Simulation summary

## p(2×2) asymmetric-dimer reconstruction of clean Ge(100), surface Ge atom (bonded to 3 Ge, and to I of the adsorbate; 0.7 Å below the adsorbate-free surface's top heavy atom; one of 4 alike) beside reacted SiI4 (split into I2Si (on Ge) and 2 × I (on Ge)), surface concentration Γ = 0.78 nm⁻²
HSE06 ΔSCF on r²SCAN+rVV10 geometries results
remark: its lab check passed, but had no case like this; a 3p hole stands in for the 3d one; other products may be lower
BE(Ge 3d5/2) relative to E$_{vac}$ of the surface prior to adsorption (single-line experimental calibration): 34.13 eV
Ge 3d5/2 binding energy shift relative to the substrate peak: 0.31 eV